Simulation summary

Calculations on a Fe atom occupying a Ni lattice site (Fe_Ni) (16-fold site) in Ni5Ta (F-43m, #216) (1 of 20 replaced) with PBEsol yield a lattice constant a of 6.512 Å, a mean distance from the doped site to its 16 nearest neighbours of 2.731 Å and a change in volume per atom of 0.480 %.

Calculations on the (001) surface of CaLaSe2 (I41/amd) (14.8 Å film) with PBEsol (remark: doubtful: the k-mesh, or the interpolation on it, may be too coarse) yield a density of states within about 0.2 eV of the Fermi level of 0.362 states/eV per atom.

With r2SCAN, we obtain for Cd5Hg7S12 (Pm) (remark: doubtful: it includes the strain energy of another functional's geometry) an energy of mixing from CdS and HgS in the R3m structure of 3.634 meV/atom.

Calculations on Fe4Pd2Pt3 (Fmm2) with HISS yield a calculated band gap of 0.00 eV.

Calculations on a neutral In vacancy (site 1 of 2) in Y3Sc2In3N8 (C2/m) (32-atom cell) with r2SCAN yield a mean outward shift of the defect site's first shell of neighbours of 0.126 Å and a largest shift of a host atom of 0.141 Å.

With PBEsol, we obtain for a Sn atom occupying a Ga lattice site (Sn_Ga) in GaZnIr2 (Fm-3m, #225) (1 of 8 replaced) a substitution energy of 0.68 eV.

With PBEsol, we obtain for Pt3PdTi4 (Fmm2, #42) a density of states within about 0.4 eV of the Fermi level of 1.044 states/eV per atom and an energy of mixing from TiPt and TiPd in the Pmma structure of -6.767 meV/atom.

With r2SCAN, we obtain for the (010) surface plane of Ru2WV3 (Cmmm, #65) (film thickness 19.1 Å) a mean distance to the nearest neighbour of 2.560 Å, a distance between the film's outermost nuclei of 17.04 Å and a shortest distance between two atoms of 2.416 Å.

Calculations on the (100) surface of Ba3Ge4 (Immm) (10.6 Å film) with HISS (remark: doubtful: it includes the strain energy of another functional's geometry) yield a surface energy of 0.39 J/m2.

With optB88-vdW, we obtain for a neutral Ag-site vacancy (V_Ag) (site 2 of 2) in HgAg2GeTe4 (I-4, #82) (32-atom host supercell) a calculated gap between filled and empty levels of 0.000 eV.

With PET-OMat-S (machine-learned potential), we obtain for a neutral In vacancy (site 2 of 2) in Pt12PdIn3 (P4/mmm) (32-atom cell, from the pure elements) a defect formation energy of 2.46 eV.

With r2SCAN, we obtain for Nb2Ti3 (I4/mmm, #139) a lattice constant a of 3.448 Å and a lattice constant c of 14.64 Å.

Calculations on Lu substituting for Y (15-fold site) in Y5AgZn2 (Fmmm) (1 in 20) with r2SCAN+SOC yield a density of states within about 0.4 eV of the Fermi level of 1.029 states/eV per atom.

With r2SCAN, we obtain for a Hf atom occupying a Zr lattice site (Hf_Zr) in AlNiZr (P-62m, #189) (1 of 9 replaced) a density of states within about 0.4 eV of the Fermi level of 0.493 states/eV per atom.

Calculations on a neutral Li interstitial (Li_i) in double perovskite IrLa2NaO6 (40-atom host supercell) with HSE06 yield a calculated widest gap near the Fermi level of 1.619 eV, a calculated gap between filled and empty levels of 0.574 eV, a net spin moment of the cell of 7 μB and a largest spin moment on one atom of 1.040 μB.

With r2SCAN+rVV10, we obtain for CuRu2Ti3 (P4/mmm, #123) a density of states within about 0.4 eV of the Fermi level of 0.629 states/eV per atom.

When BaF2 (Fm-3m) is measured, the surface energy is 0.28 J/m² (single crystal, solid-vapour). With LDA, we obtain for the (110) surface plane of cubic BaF2 (Fm-3m, #225) (film thickness 10.9 Å) (remark: doubtful: it includes the strain energy of another functional's geometry) a surface energy of 0.55 J/m2.

With PBEsol, we obtain for a neutral As-site vacancy (V_As) (next to 3 Ga and 1 In) in Ga2In5P5As2 (Cm, #8) (42-atom host supercell) (remark: doubtful: it relaxed to a cell whose proportions differ from the given one's by over 8%) a net spin moment of the cell of 0.280 μB and a largest spin moment on one atom of 0.027 μB.

With HSE06, we obtain for the (11-20) surface plane of Zn2HgMgS4 (R3m, #160) (film thickness 9.8 Å) a mean distance to the nearest neighbour of 2.352 Å, a distance between the film's outermost nuclei of 8.585 Å and a shortest distance between two atoms of 2.247 Å.

With AM05, we obtain for a neutral Sn-on-Nb antisite defect (Sn_Nb) in full-Heusler SnNi2Nb (pure-element reservoirs, 32-atom supercell) (remark: doubtful: it includes the strain energy of another functional's geometry) a defect formation energy of 0.72 eV.

With r2SCAN, we obtain for Zn2Ru2YC (P4/mmm, #123) an energy of formation of -0.35 eV/atom.

With r2SCAN, we obtain for BaLaZrTiN5 (I4/mmm) a density of 5.863 g/cm³, a mean distance to the nearest neighbour of 2.168 Å, a lattice constant a of 5.758 Å, a lattice constant c of 16.58 Å, a mean distance from Ti to its 5 nearest neighbours of 2.011 Å and a mean distance from Zr to its 5 nearest neighbours of 2.141 Å.

With HSE12s, we obtain for the (10-10) surface plane of Rh5Cr (P-62m, #189) (film thickness 12.0 Å) (remark: doubtful: it includes the strain energy of another functional's geometry) a surface energy of 2.48 J/m2.

With r2SCAN, we obtain for CuIr5MoW5 (Pm, #6) a lattice constant a of 5.559 Å, a lattice constant b of 4.436 Å and a lattice constant c of 7.294 Å.